Computed values

PbSe (111) covered by MgTe (10-10); r2SCAN+rVV10; work of separation 0.596 J/m²; shortest distance across 2.64 Å; interface dipole 1.08 eV
Sc2Ti2V3Mo5B8C4 in Amm2; DFT-PBEsol; bulk modulus 275 GPa
DyIr3Si2 in Imma; DFT (r2SCAN) (remark: 4f moments left out); net magnetic moment 0.00 μB per atom
R-3m LiPb(11-20) on Fm-3m NaF(100), fit 2; r2SCAN+rVV10; shortest distance across 1.90 Å; interface dipole 2.23 eV
Mo2C (101) on top of AlSb (110); r2SCAN+rVV10 with HSE06 band edges (remark: this method failed a lab check: a barrier's change between two metals on one substrate); electron barrier 1.00 eV; hole barrier 0.550 eV
GaAsSb (Sb content 56.25%)–InAlAs (In content 75%) heterointerface, pseudomorphic on InP(001); HSE06 + SOC; electron barrier from the first layer into the second -0.323 eV; hole barrier from the first layer into the second 0.509 eV; computed first layer's gap 0.693 eV; computed second layer's gap 0.878 eV
PrIr4Ga in P6/mmm; DFT (r2SCAN) (remark: 4f moments left out); net magnetic moment 0.00 μB per atom
Fe (110) deposited on MgO (001); r2SCAN+rVV10 with HSE06 band edges; electron barrier 3.23 eV [experimental value: Fe on MgO: Schottky barrier for electrons 3.83 eV (from measured valence offset and MgO gap 7.83 eV, XPS core-level)]
In0.5625Al0.25Ga0.1875As/In0.375Ga0.625As0.8125Sb0.1875 on InP(001); HSE06 + SOC; electron barrier from the first layer into the second -0.143 eV; hole barrier from the first layer into the second -0.333 eV; computed first layer's gap 0.981 eV; computed second layer's gap 0.505 eV
Ti3P in I-4, (150) surface; DFT (r2SCAN); surface energy 2.22 J/m²
CrCl3 (0001) with a CdCl2 (0001) overlayer; r2SCAN+rVV10 with HSE06 band edges; valence offset (film less substrate) -0.415 eV; conduction offset (film less substrate) 0.534 eV
BaBr2 (001) covered by LaGa2 (0001); r2SCAN+rVV10 (remark: this method failed a lab check: work of separation); work of separation 0.606 J/m²